DFT results

When an O atom (of a hydroxyl; neighbours Ga at 1.86 Å (which has 5 O), Zn at 1.94 Å (4 O); H at 0.983 Å; 0.98 Å from the defect) at interstitial H (charge -1; as a hydroxyl; nearest metals Zn at 2.4 Å, Ga at 2.5 Å, Ga at 2.6 Å, Zn at 2.7 Å and Ga at 3.0 Å) in amorphous Ga-Zn-O with Ga:Zn = 1:1 is calculated with r²SCAN ΔSCF (remark: a learned potential made the glass; metals trap two of the electrons; includes a lasting rearrangement of the glass; without the cell's charged background, about 0.2 eV higher per unit of positive charge), the O 1s BE shift vs. mean O BE of the defect-free film is 0.83 eV. When a Ga atom (bonded to 4 O at 1.82 to 1.94 Å) in amorphous In-Ga-Zn oxide (In:Ga:Zn = 1:4:1) (defect-free, quenched sample 8) is calculated with r²SCAN with semicore states (remark: such values missed their lab check; a learned potential made the glass), the ⁷¹Ga C_Q is 23.0 MHz. When the dissociation of Ir(CH$_{2}$CHCH$_{2}$)(CO)$_{3}$* into Ir(CH$_{2}$CHCH$_{2}$)(CO)$_{2}$* and CO* on the Ir(111) surface precovered with CO at 5.6 nm⁻² (A = 1.61 nm²) is calculated with optB88-vdW//rev-vdW-DF2 (remark: the same calculation in rev-vdW-DF2 missed its lab check on clean surfaces' barriers; the barrier may be far too high, as the path may not begin at the reactant's lowest pose), the transition-state energy relative to the gas-phase reactant is -2.27 eV. When the gas-phase transfer of a methyl group from MeCpPtMe3 to TiCl$_{4}$, yielding MeCpPtMe2Cl and Ti(CH$_{3}$)Cl$_{3}$ is calculated with transition-state theory with Eckart tunneling on PBE0-D3(BJ)//ωB97X-D3(BJ) (remark: not checked against measurements), the log10 of the high-pressure-limit rate constant (cm³ molecule⁻¹ s⁻¹) at 100 °C is -38.9, the log10 of the high-pressure-limit rate constant (cm³ molecule⁻¹ s⁻¹) at 200 °C is -34.0, the log10 of the high-pressure-limit rate constant (cm³ molecule⁻¹ s⁻¹) at 300 °C is -30.8 and the log10 of the high-pressure-limit rate constant (cm³ molecule⁻¹ s⁻¹) at 400 °C is -28.5. We ran r²SCAN on HSE06 geometries on $\mathrm{Mn_{Ga}}$-$\mathrm{Ca_{Ga}}$ in wurtzite GaN (charge +1, spin 1, about Cs symmetry, nucleus: Ga with 4 N at 1.92 to 2.03 Å, 3.2 Å from the atom with the most spin, mean of 2 alike) and found that its nuclear quadrupole coupling constant (NQCC) of gallium-69 is 24.7 MHz and its net spin within the atom's Voronoi cell is 0.009 electrons. When the reaction MoHCp(CO)3* → MoH(cyclo[CCHCHCHCH])(CO)3* + H* on Mo(110) precovered with 1.7 (Cp) per nm² (A = 1.75 nm²) is calculated with harmonic transition-state theory on r²SCAN+rVV10//rev-vdW-DF2 (remark: the same calculation in rev-vdW-DF2 missed its lab check on clean surfaces' barriers; the barrier may be too high, as the path starts above the reactants' lowest state; may be too fast, as any rise to the separated fragments isn't counted), the log10 of the probability of reaction per impinging gas molecule at 300 °C, provided the layer does not block it is 0.0. We ran rev-vdW-DF2 on the band of the symmetric Rh-C stretch of C bonded to O and three Rh (mixed with the skeletal bend at Rh bonded to C and 9 Rh; motion of the slab's own bonds; one mode per cell) at the reacting site after the step CoCp(CO)2 → Co(C5H5)(CO)* + CO* on uncovered (111) face of rhodium (simulation cell of 1.0 nm²) (remark: such values missed their lab check in r2SCAN+rVV10; the product may have lower forms) and found that its harmonic vibrational frequency is 381 1/cm. When N_O defect near the interface between amorphous SiO$_{2}$ and the amorphous InGaZnO$_{4}$ beneath it (distance to interface 1 = 5.5 Å, in a-SiO$_{2}$, Si coordination number 2) is calculated with HSE06 (remark: one site in one model), the total spin moment in charge state +5 is 0.00 Bohr magnetons, the length of the shortest bond formed by the N atom, with O, charge state +5 is 1.063 Å and the Q(N) from IAO analysis, charge state +5 is 0.56 e.